First-principles data

GaMn2Ru in #123, under 4 GPa pressure
functional: SCAN
electronic DOS in a window of about ±0.4 eV centered on the Fermi energy: 0.490 states/eV per atom
largest local magnetic moment (spin contribution): 3.558 μ_B

NbSe8Sn2Ti in #156, ε_biax = -2% in the (0001) plane
functional: OFR2
electronic DOS in a window of about ±0.4 eV centered on the Fermi energy: 0.290 states/eV per atom

C8Hf2Mo3Ta3 in #10
functional: r2SCAN
electronic DOS in a window of about ±0.4 eV centered on the Fermi energy: 0.314 states/eV per atom
modulus of rigidity (Hill average): 217.2 GPa
E_Hill: 530.6 GPa
Poisson's ratio (Hill): 0.222
longitudinal wave speed c_L in a polycrystal: 7.112 km/s
transverse elastic wave velocity in the polycrystal: 4.253 km/s

Ge6Se5 in C2/m
functional: PBEsol
electronic DOS in a window of about ±0.4 eV centered on the Fermi energy: 0.348 states/eV per atom

BaPb3 in #166
functional: rSCAN
electronic DOS in a window of about ±0.4 eV centered on the Fermi energy: 0.487 states/eV per atom

W6Ni7 in R-3m, +0.5% biaxial strain in the (0001) plane
functional: r2SCAN-L
electronic DOS in a window of about ±0.4 eV centered on the Fermi energy: 1.085 states/eV per atom

NbO8Ru3 in #12, ε_biax = +2% in the (001) plane
functional: PBEsol
electronic DOS in a window of about ±0.4 eV centered on the Fermi energy: 0.700 states/eV per atom
E_strain: 5.561 meV per atom
average in-plane stress (σ_xx + σ_yy)/2 (tensile > 0): 4.527 GPa

ordered WTe1.75S0.25 in #6, ε_biax = -0.75% in the (001) plane
functional: HSE06+D3(BJ)
electronic DOS in a window of about ±0.4 eV centered on the Fermi energy: 0.133 states/eV per atom

ordered Zr0.75Ti0.25Sb in #164
functional: HSE06
electronic DOS in a window of about ±0.4 eV centered on the Fermi energy: 0.434 states/eV per atom

BaGa2GeZn in #22, atomic ordering with F222 symmetry
functional: r2SCAN
electronic DOS in a window of about ±0.4 eV centered on the Fermi energy: 0.304 states/eV per atom
energy relative to the ordered I-4m2 structure: -8.742 meV per atom

CoN5Zr4 in #87, FM ordering
functional: vdW-DF2
electronic DOS in a window of about ±0.4 eV centered on the Fermi energy: 0.303 states/eV per atom
spin polarization near E_F: -12.34 %
largest local magnetic moment (spin contribution): 1.985 μ_B

Y5ScNi2Zn4 in C2/m, +3% biaxial strain in the (001) plane, other dimensions held
functional: r2SCAN
electronic DOS in a window of about ±0.4 eV centered on the Fermi energy: 0.670 states/eV per atom
E_strain: 18.61 meV per atom
average in-plane stress (σ_xx + σ_yy)/2 (tensile > 0): 4.492 GPa